Simulation summary

Task: estimate the DFT-r2SCAN result for orthorhombic Ba₂Si₅N₈ in Pmn2₁.
Answer: nearest neighbours (Si–N) 1.66 Å and nearest neighbours (Ba–N) 2.69 Å

Q: What does DFT-r2SCAN give for tetragonal NdMnGeH in P4/nmm?
A: The nearest neighbours (Nd–H) is 2.39 Å and the nearest neighbours (Mn–Ge) is 2.56 Å.

Task: estimate the r²SCAN+rVV10 result for rhombohedral BaNi in R3̄m.
Answer: nearest neighbours (Ni–Ni) 2.41 Å and nearest neighbours (Ba–Ni) 3.17 Å

Q: What does DFT-r2SCAN give for rhombohedral InP₃ in R3̄m?
A: The nearest neighbours (P–P) is 2.20 Å and the nearest neighbours (In–P) is 2.66 Å.

Task: estimate the r²SCAN+U result for SrV2(P2O7)2 in P-1.
Answer: nearest neighbours (P–O) 1.50 Å, nearest neighbours (V–O) 1.95 Å and nearest neighbours (Sr–O) 2.50 Å

Task: estimate the DFT-r2SCAN result for monoclinic SrV₂O₆ in C2/c.
Answer: nearest neighbours (V–O) 1.64 Å and nearest neighbours (Sr–O) 2.44 Å

Q: What does DFT-r2SCAN give for orthorhombic Ba₄Ru₃O₁₀ in Cmce?
A: The nearest neighbours (Ru–O) is 1.91 Å and the nearest neighbours (Ba–O) is 2.61 Å.

Task: estimate the r²SCAN+rVV10 result for rhombohedral ordered Hg₀.₅Cd₀.₅Te in R3m.
Answer: nearest neighbours (Cd–Te) 2.82 Å and nearest neighbours (Hg–Te) 2.83 Å

Task: estimate the DFT-r2SCAN result for chalcopyrite CuInS2 in I-42d.
Answer: nearest neighbours (Cu–S) 2.31 Å and nearest neighbours (In–S) 2.49 Å

Task: estimate the DFT-r2SCAN result for rhombohedral Ti₂In₂N in R3̄m.
Answer: nearest neighbours (Ti–N) 2.11 Å and nearest neighbours (In–In) 2.81 Å

Q: What does r²SCAN+rVV10 give for hexagonal LaHAt₂ in P6₃/mmc?
A: The nearest neighbours (La–H) is 2.46 Å and the nearest neighbours (La–At) is 3.35 Å.

Q: What does r²SCAN+U give for orthorhombic Sr₃Fe₂O₅ in Immm?
A: The nearest neighbours (Fe–O) is 1.99 Å and the nearest neighbours (Sr–O) is 2.50 Å.

Q: What does r²SCAN+rVV10 give for Cu2HgGeTe3S in Cm?
A: The nearest neighbours (Cu–S) is 2.26 Å, the nearest neighbours (Ge–S) is 2.29 Å, the nearest neighbours (Cu–Te) is 2.55 Å and the nearest neighbours (Hg–S) is 2.66 Å.

Q: What does DFT-r2SCAN give for thoreaulite (SnTa₂O₆)?
A: The nearest neighbours (Ta–O) is 1.87 Å and the nearest neighbours (Sn–O) is 2.16 Å.

Task: estimate the r²SCAN+rVV10 result for orthorhombic ZrSnS₃ in Pnma.
Answer: nearest neighbours (Zr–S) 2.54 Å and nearest neighbours (Sn–S) 2.60 Å

Task: estimate the DFT-r2SCAN result for monoclinic LuYO₂(O₂) in Cm.
Answer: nearest neighbours (O–O) 1.47 Å, nearest neighbours (Lu–O) 2.21 Å and nearest neighbours (Y–O) 2.23 Å

Q: What does r²SCAN+rVV10 give for BiCrS2 in P21/m?
A: The nearest neighbours (Cr–S) is 2.39 Å and the nearest neighbours (Bi–S) is 2.79 Å.

Task: estimate the r²SCAN+U result for monoclinic Co₂V₂O₅(SeO₃)₂ in P2₁/m.
Answer: nearest neighbours (V–O) 1.63 Å, nearest neighbours (Se–O) 1.67 Å and nearest neighbours (Co–O) 2.07 Å

Task: estimate the DFT-r2SCAN result for orthorhombic Mo₂N in Pbcn.
Answer: nearest neighbours (Mo–N) 2.05 Å

Q: What does r²SCAN+rVV10 give for monoclinic RbAuBr₅ in C2/c?
A: The nearest neighbours (Au–Br) is 2.47 Å and the nearest neighbours (Rb–Br) is 3.52 Å.

Q: What does DFT-r2SCAN give for tetragonal BaNi₂As₂ in I4/mmm?
A: The nearest neighbours (Ni–As) is 2.34 Å and the nearest neighbours (Ba–As) is 3.44 Å.

Q: What does DFT-r2SCAN give for tetragonal ordered Ge₀.₅Si₀.₅S₂ in I4̄?
A: The nearest neighbours (Si–S) is 2.13 Å and the nearest neighbours (Ge–S) is 2.23 Å.

Task: estimate the r²SCAN+rVV10 result for Mg(OH)Cl in P63mc.
Answer: nearest neighbours (O–H) 0.97 Å, nearest neighbours (Mg–O) 2.09 Å and nearest neighbours (Mg–Cl) 2.54 Å

Q: What does DFT-r2SCAN give for GdScO3 in Pnma?
A: The nearest neighbours (Sc–O) is 2.09 Å and the nearest neighbours (Gd–O) is 2.26 Å.